LuTaC2 (R-3m) | Meep, on r²SCAN | contrast of the mask's dense lines: 98.1 % | mask's difference in best focus between two pitches: 6.0 nm
Al2BiP (I-42d), (110) surface | r²SCAN+rVV10 | surface energy: 0.79 J/m²
SrCa2AlN3 (P21/c) | r²SCAN | density: 3.66 g/cm³ | energy above competing phases: 11 meV/atom | cohesive energy: 4.56 eV/atom
Ba3Zn2P4 (C2/m) | Boltzmann equation in r²SCAN+rVV10 (remark: without scattering by electrons) | ratio of the best direction's lattice thermal conductivity to the worst's at 300 K by the Boltzmann equation in r2SCAN: 1.41 | lattice thermal conductivity in its worst direction at 300 K by the Boltzmann equation in r2SCAN: 1.95 W/(m K) | mean lattice thermal conductivity at 300 K by the Boltzmann equation in r2SCAN: 2.34 W/(m K)